WC predicts that Hf5Ti3Ru2 (space group P1) (remark: doubtful: it includes the strain energy of another functional's geometry) has a ΔH_mix relative to Ti4Ru (I4/m) and Hf4Ru (I4/m) of 30.92 meV per atom.